Calculated properties

formula	space group	case	method	remark	result
TiCu3	I4/mmm	on the lattice of TiAl3	PBEsol+SOC	-	DOS within ~0.2 eV of E<sub>F</sub> 0.995 states/eV per atom; maximum site-projected spin moment 0.405 μB; maximum absolute site-resolved orbital moment m<sub>orb</sub> 0.006 μB
CoNiO<sub>2</sub>	R-3m	under biaxial strain of +1.2% in the (0001) plane	optB88-vdW	-	DOS within ~0.2 eV of E<sub>F</sub> 0.403 states/eV per atom; mean Fermi speed 2.376 10⁵ m/s; elastic strain energy 2.487 meV/atom; mean biaxial stress (tension positive) 3.627 GPa
NbPdAl	P63/mmc	-	mBEEF	-	DOS within ~0.2 eV of E<sub>F</sub> 0.658 states/eV per atom
PtCo<sub>5</sub>	Cmmm	-	HSE06	-	DOS within ~0.2 eV of E<sub>F</sub> 0.277 states/eV per atom; spin polarisation in the vicinity of the Fermi level -33.66 %; maximum site-projected spin moment 2.197 μB
CuZrGe	P4/nmm	-	HSE06	-	DOS within ~0.2 eV of E<sub>F</sub> 0.311 states/eV per atom
Li<sub>3</sub>PdIr<sub>2</sub>	Cmmm	-	r2SCAN	-	DOS within ~0.2 eV of E<sub>F</sub> 0.764 states/eV per atom
Al<sub>2</sub>Ga<sub>3</sub>N<sub>3</sub>Sb<sub>2</sub>	R3m	-	HSE06	doubtful	DOS within ~0.2 eV of E<sub>F</sub> 0.134 states/eV per atom
Ga<sub>2</sub>VNb<sub>3</sub>C<sub>2</sub>	P3m1	-	TPSS	-	DOS within ~0.2 eV of E<sub>F</sub> 0.487 states/eV per atom
PtTe<sub>2</sub>	P-3m1	-	PBEsol+SOC	-	DOS within ~0.2 eV of E<sub>F</sub> 0.436 states/eV per atom; mean Fermi speed 5.454 10⁵ m/s
TaNbAsBi	Pc	-	optB88-vdW	-	DOS within ~0.2 eV of E<sub>F</sub> 0.264 states/eV per atom
InHgBi2Sb2	Pm	-	SOGGA	-	DOS within ~0.2 eV of E<sub>F</sub> 0.490 states/eV per atom
CoCu8	I4/mmm	on the lattice of CoNi8	HISS	-	DOS within ~0.2 eV of E<sub>F</sub> 0.218 states/eV per atom; spin polarisation in the vicinity of the Fermi level -3.04 %; maximum site-projected spin moment 1.951 μB
InCuNO	Pmc2<sub>1</sub>	-	r2SCAN	-	DOS within ~0.2 eV of E<sub>F</sub> 0.534 states/eV per atom
SrCu3Ag2	P6/mmm	-	vdW-DF-cx	doubtful	DOS within ~0.2 eV of E<sub>F</sub> 0.446 states/eV per atom
VZr2CN2	Imm2	-	TM	-	DOS within ~0.2 eV of E<sub>F</sub> 0.509 states/eV per atom
Sn<sub>4</sub>NiPd	P4/mmm	-	HSE06	-	DOS within ~0.2 eV of E<sub>F</sub> 0.264 states/eV per atom; G<sub>H</sub> 30.92 GPa; modulus of elasticity (Hill average) 83.52 GPa; C<sub>11</sub> 138.6 GPa; C<sub>12</sub> 72.54 GPa; C<sub>13</sub> 69.14 GPa